BaCa2Zn2Cd2 (R-3m) by r²SCAN+SOC → DOS near EF (about ±0.4 eV) 0.730 states/eV per atom
MnP-type IrSi (Pnma) by vdW-DF-cx → DOS near EF (about ±0.4 eV) 0.448 states/eV per atom
YTaN2 (P6_3/mmc) by PBEsol → DOS near EF (about ±0.4 eV) 0.058 states/eV per atom
YSi3 (Cmcm) by N12 → DOS near EF (about ±0.4 eV) 0.325 states/eV per atom